Relaxed structures from a DFT study of the aqueous oxidation of the Si-H bond of Si(OH)3-H by H2O2 with F⁻; 3 further explicit waters, its parts already together, multistep oxidation

They can include metastable forms and fragments. Learned potentials proposed many of the starting structures.

The reactants' complex (1 F, 12 H, 8 O and 1 Si atoms, charge -1, singlet), relaxed in B3LYP-D4 in a continuum of water:
22
pbc="F F F"
O 1.381 1.533 -0.911
Si -0.061 1.328 -1.669
O -0.42 -0.282 -1.778
O -1.301 2.069 -0.907
H 0.065 1.925 -3.007
O -2.451 -1.225 -0.245
O -1.898 -1.19 1.087
F -1.526 1.282 1.523
O 1.468 -2.089 -1.283
O 1.041 0.989 1.73
O 0.825 -1.773 1.329
H 1.394 1.36 0.066
H 0.325 -0.943 -1.688
H -1.46 1.802 0.05
H -1.696 -0.918 -0.816
H -1.815 -0.2 1.287
H 2.37 -1.774 -1.449
H 1.34 -2.014 -0.299
H 0.056 1.159 1.772
H 1.444 1.52 2.432
H 1.07 -0.849 1.558
H -0.151 -1.709 1.218

The products' complex (1 F, 12 H, 8 O and 1 Si atoms, charge -1, singlet), relaxed in B3LYP-D4 in a continuum of water:
22
pbc="F F F"
O 2.623 -2.022 1.113
Si 1.419 -0.961 0.768
O 1.83 0.373 1.616
O -0.009 -1.6 1.226
H 0.701 -1.039 -1.396
O -2.084 0.478 -1.381
O 1.391 -0.588 -0.833
F -1.938 0.056 1.204
O -0.324 2.038 1.495
O 0.314 2.045 -1.247
O -0.601 -1.594 -2.313
H 2.702 -2.818 0.568
H 1.13 1.072 1.666
H -0.811 -0.986 1.217
H -2.104 0.3 -0.402
H 0.809 1.201 -1.191
H -0.58 2.668 2.185
H -1.041 1.338 1.459
H 0.112 2.249 -0.309
H -1.347 1.121 -1.471
H -0.947 -2.432 -1.97
H -1.244 -0.9 -2.004

An intermediate (1 F, 12 H, 8 O and 1 Si atoms, charge -1, singlet), relaxed in B3LYP-D4 in a continuum of water:
22
pbc="F F F"
O 0.963 1.327 0.139
Si -0.451 0.76 0.875
O -0.715 -0.891 0.769
O 0.264 0.601 2.434
H -1.531 1.693 1.301
O -0.709 0.624 -2.005
O -1.39 1.051 -0.791
F -2.228 3.233 -1.344
O 1.649 -2.396 0.954
O 3.26 -0.083 0.634
O -1.697 -1.903 -1.677
H 0.885 1.406 -0.826
H -1.142 -1.227 -0.044
H 0.444 1.447 2.865
H -1.027 -0.308 -2.088
H -1.861 2.305 -1.095
H 2.3 -1.668 0.865
H 0.786 -1.927 0.928
H 2.458 0.479 0.491
H 3.626 0.218 1.479
H -1.246 -2.696 -2.006
H -2.639 -2.047 -1.86

An intermediate (1 F, 12 H, 8 O and 1 Si atoms, charge -1, singlet), relaxed in B3LYP-D4 in a continuum of water:
22
pbc="F F F"
O -1.752 1.009 0.019
Si -0.028 0.975 0.938
O -0.654 -0.336 1.77
O 0.804 0.599 -0.45
H -0.344 2.393 1.22
O 2.108 -0.022 2.272
O 1.388 1.208 1.962
F -2.612 -0.755 -1.443
O 3.401 -0.076 -0.139
O -2.022 -2.471 0.52
O -0.317 -0.551 -2.632
H -1.917 1.847 -0.442
H 0.009 -0.728 2.362
H 0.346 0.228 -1.248
H 2.723 -0.103 1.498
H -2.126 0.248 -0.595
H 2.497 0.219 -0.415
H 3.975 0.691 -0.287
H -2.309 -1.952 -0.268
H -1.527 -1.799 1.035
H -0.4 0.049 -3.388
H -1.243 -0.672 -2.287
